First-principles data

formula, space group, system, method, result, expt.
CaRh2O4, No. 62, -, HSE06, "κL along the highest-κL direction (BTE, HSE06, 300 K) 40.61 W m-1 K-1; increase in lattice thermal conductivity on isotopic purification at room temperature (HSE06) 1.31 %", -
NbW2Mo8, No. 12, (53-1) facet, r2SCAN, surface energy per unit area 3.20 J m⁻², -
Sn4GeTe4Se, No. 160, "gap: own, wavelength: 589, thickness: 500", r²SCAN with independent particles and r²SCANh's gap, variation of the optical absorption onset with polarisation 0.08 eV; optical absorption coefficient α at 589 nm 79.77 per μm; theoretical maximum solar cell efficiency for a film 500 nm thick 14.0 %; high-frequency dielectric constant ε∞ in the independent-particle approximation 27.02, -
GaAs, -, -, "r²SCAN, of the electrons alone, at long wavelengths", Δn 0.000; refractive index 3.412, refractive index 3.3 (below the gap)
LiLa4NiO8, No. 65, -, "harmonic phonons (r²SCAN+U, with PBEsol+U's Born charges)", "minimum Γ-point optical phonon frequency using r2SCAN with a Hubbard U correction (imaginary modes negative) 24 cm-1; highest Γ-point phonon frequency without LO-TO splitting (r2SCAN+U) 694 cm-1; wavenumber of the softest cell-doubling mode from r²SCAN+U (negative when imaginary) 53 cm-1; frequency of the most unstable phonon mode from r²SCAN+U (negative, or 0 if all modes are stable) 0 cm-1; highest r2SCAN+U phonon frequency 731 cm-1; mean phonon wavenumber at the r²SCAN+U level 296 cm-1", -
LiPt, No. 187, -, "the bands' velocities (r²SCAN, with PBEsol's spin-orbit correction)", "bare plasma frequency from the r2SCAN functional, after any correction for spin-orbit effects 6.41 eV", -
Ag2MgSiSe4, I-4, -, HSE06, calculated direct gap Eg^dir 2.28 eV, -
YPt4, No. 74, -, r2SCAN, bulk modulus B 191 GPa, -